Calculations on Ca2RhAs2 (C2/m) with DFT (r2SCAN) yield a states at the Fermi level per eV per atom of its element (Ca 3d) of 0.18, a states at the Fermi level per eV per atom of its element (Rh 4d) of 0.66, a states at the Fermi level per eV per atom of its element (As 4s) of 0.012 and a states at the Fermi level per eV per atom of its element (As 4p) of 0.40.
With r2SCAN+U, we obtain for Ba7Ca2Mn3V2O20 (R-3m, No. 166) an elastic constant (C11) of 160 GPa, an elastic constant (C12) of 61.3 GPa, an elastic constant (C13) of 53.4 GPa, an elastic constant (C33) of 207 GPa, an elastic constant (C44) of 38.3 GPa and an elastic constant (C14) of -1.9 GPa.